First-principles data

Task: estimate the DFT (r2SCAN) result for Ta4VMn5 (P4/mmm) (+1% biaxial strain in the (001) plane).
Answer: calculated band gap 0.00 eV

Task: estimate the evGW@r2SCAN result for AlB$_4$N$_3$P$_2$ (R3m).
Answer: calculated band gap 1.66 eV

Q: What does PBEsol+SOC give for VMnFeMg (P4/nmm) (remark: doubtful: it includes the strain energy of another functional's geometry)?
A: The energy relative to the F-43m order is -106.9 meV/atom.

Task: estimate the Stillinger-Weber (force field) result for Hg$_4$ZnSe$_2$Te$_3$ (R3m) (remark: without LO-TO splitting).
Answer: top optical phonon 289 cm-1

Task: estimate the BLYP result for CuAuAgIn (F-43m).
Answer: density of states within about 0.2 eV of the Fermi level 0.302 states/eV per atom and mean Fermi velocity 11.97 10⁵ m/s

Q: What does DFT-PBEsol give for LiCuAg$_3$Zn$_4$ (Imm2) ((010)-plane biaxial strain: +1.5%)?
A: The density of states within about 0.2 eV of the Fermi level is 0.271 states/eV per atom, the energy relative to the unstrained cell is 3.436 meV/atom and the mean in-plane stress, positive in tension is 2.515 GPa.

Q: What does DFT (LDA) give for Mg$_4$N$_2$Se (Cmcm) (remark: doubtful: it includes the strain energy of another functional's geometry)?
A: The energy of formation is -1.12 eV/atom.

Task: estimate the r2SCAN50 result for C$_{18}$H$_{14}$O$_2$Se$_2$ (P-1) ((001)-plane biaxial strain: +1.5%).
Answer: calculated band gap 3.76 eV

Task: estimate the MS1 result for K5AgO2Se (P4/mmm) (+2% uniaxial strain along [001], other dimensions held).
Answer: calculated band gap 2.02 eV

Q: What does hybrid DFT (HSE06) give for NbV$_2$Sb (Ama2)?
A: The lowest optical phonon at the zone centre (negative if imaginary) is 109.0 cm⁻¹.

Q: What does DFT-PBEsol give for Ca2NiO4 (Fd-3m) (on the lattice of Sr2NiO4)?
A: The mean distance to the nearest neighbour is 2.064 Å and the mean distance from the Ca site to its 6 nearest neighbours is 2.444 Å.

Q: What does DFT (r2SCAN) give for Y$_4$In$_2$O (P2$_1$/m) ((001)-plane biaxial strain: -2%)?
A: The volume is 25.8 Å³/atom.